Within MS-B86bl, YAlCO in P63mc, No. 186 is found to have an effective mass of electrons of 0.48 m_0.
AgICl6 in Fm-3m, No. 225 was studied in DFT-LDA (remark: without LO-TO splitting), where its highest Γ-point phonon frequency equals 277 cm⁻¹.
Within HSE06+BSE, CsKPbF6 in P3m1 (-1% biaxial strain in the (0001) plane) is found to have an Eb^exc of the direct-exciton ground state of 2.790 eV, a photon energy of the first optically allowed exciton resonance of 3.410 eV and a 589 nm refractive index with excitonic contributions included of 1.651.
Within GGA-PBEsol, CsZnSbBr5Cl in P1, No. 1 is found to have an ε∞ (isotropic average) of 3.667 and a static refractive index n(0) averaged over directions of 1.915.
Within HSE06 hybrid DFT, CsNaSe in P42/mmc, No. 131 is found to have an enthalpy of formation of -0.98 eV atom⁻¹.
LuTiNO2 in I212121 (on the lattice of LaTiNO2) was studied in GGA-PBEsol (remark: without LO-TO splitting), where its highest Γ-point phonon frequency equals 776 cm⁻¹.
ilmenite ZnSnO3 was studied in GGA-PBEsol, where its static relative permittivity equals 14.9.
Within GGA-PBEsol, MgPb5SSe5 in P2/m, No. 10 (+3% biaxial strain parallel to (001)) is found to have a wavenumber of the lowest-lying optical phonon at the Brillouin zone centre (negative if imaginary) of 22.06 cm⁻¹.
AuGeAs2 in C2/m, No. 12 (under an applied pressure of 5 GPa) was studied in GGA-PBEsol, where its wavenumber of the lowest-lying optical phonon at the Brillouin zone centre (negative if imaginary) equals 57.96 cm⁻¹.
Within r2SCAN meta-GGA, HfPtPdCu in I-4m2 (+2.4% biaxial strain in the (001) plane) is found to have a strain perpendicular to the (001) plane of -2.756 %.
Within r2SCAN meta-GGA, Cd4MgSe2Te3 in R3m, No. 160 is found to have an effective mass of electrons of 0.11 m_0.
Within r2SCAN meta-GGA, Mn3Pb in P63/mmc, No. 194 is found to have a DOS within ~0.2 eV of EF of 0.694 states/eV per atom, a spin polarization P close to the Fermi level of -55.27 % and a largest local magnetic moment (spin contribution) of 4.051 μB.
Within vdW-DF2, Y4AsN3 in Pm-3m, No. 221 (remark: doubtful: the cell and its end members may not have kept one structure) is found to have a formation energy referenced to the Fm-3m phases of YN and YAs of 400.1 meV per atom.
TaNi2Cu in Pmmm was studied in GGA-PBEsol, where its vt (polycrystal) equals 2.276 km/s and its Debye temperature derived from elastic moduli equals 330.2 K.
Within GGA-PBEsol, ScTiB4 in P6/mmm, No. 191 (2/2 SL) is found to have an ab-plane electron-phonon resistivity at room temperature of 8.798 μΩ cm, a 300 K lattice-scattering resistivity along c of 16.79 μΩ cm, an electron-phonon coupling constant λ of 0.246 and an electronic MFP λe (T = 300 K) of 15.91 nm.
Within r2SCAN meta-GGA, CsSiO6I in P312 is found to have a wavenumber of the lowest-lying optical phonon at the Brillouin zone centre (negative if imaginary) of 54.64 cm⁻¹.
HfMoS3Te in P3m1, No. 156 (+0.8% biaxial strain parallel to (0001)) was studied in rVV10, where its wavenumber of the lowest-lying optical phonon at the Brillouin zone centre (negative if imaginary) equals 22.17 cm⁻¹.
Ag9Au in P4/mmm, No. 123 was studied in r2SCAN meta-GGA, where its density equals 11.21 g cm⁻³, its mean distance to the closest neighbouring atom equals 2.878 Å, its lattice parameter a equals 2.878 Å, its length of lattice vector c equals 20.89 Å and its mean distance d_avg of the 12 nearest atoms from the Au site equals 2.910 Å.
Within MS1, HfSn2S5Se in Cm, No. 8 (-4.5% strain along [001], no Poisson relaxation) is found to have a calculated Eg (direct) of 1.299 eV.
Ag2In in Cm was studied in GGA-PBEsol, where its DOS within ~0.2 eV of EF equals 0.300 states/eV per atom.
rhombohedral LaFeO3 (-2.4% biaxial strain parallel to (0001)) was studied in AM05, where its magnetization M equals 0.65 μB per atom. As measured, unstrained LaFeO3 (orthorhombic perovskite, Pnma) has a saturation moment per atom of 0.0088 μB (single crystal, in a saturating field, weak ferromagnetic moment of canted antiferromagnet).
ScPd2Zn in P4/mmm, No. 123 was studied in HSE06 hybrid DFT, where its calculated bandgap energy equals 0.00 eV.
Ir2Te in P63/mmc, No. 194 was studied in r²SCAN+rVV10, where its volume equals 18.4 Å3/atom.
Within GGA-PBEsol, MgSbAs in I212121, No. 24 is found to have an enthalpy of formation of -0.23 eV atom⁻¹.